First-principles data

WMo3Te8 in Imm2, +1.5% uniaxial strain along [001] by rVV10 → volume 26.8 Å³ per atom